First-principles data

In4Te2SeS in No. 156 (+0.5% uniaxial strain along [11-20]) was studied in PBE+D3(BJ), where its mean transverse strain equals -0.152 %.
CdHgSTe in P3m1 (-0.5% uniaxial strain along [0001]) was studied in PBE+D3(BJ), where its lowest optical phonon at the zone centre (negative if imaginary) equals 17.72 cm⁻¹.
LiInF2 in P4/mmm was studied in DFT (PBE), where its formation energy equals -1.94 eV/atom.
Within DFT (PBEsol), an ultrathin sheet of TiSn2S6 (+2.25% biaxial strain in its plane) is found to have a hole mass (harmonic mean over directions) of 0.349 m_e.